Hg2Cd3S4Se (space group R3m), +3% equibiaxial strain in (0001), other strain components zero by r²SCAN => E_strained − E_unstrained 18.16 meV per atom, mean in-plane normal stress in the tension-positive convention 3.455 GPa
TiCoGe (space group P-62m), +1.2% biaxial strain parallel to (0001) by r²SCAN (remark: doubtful) => average volume per atom 13.6 Å³/atom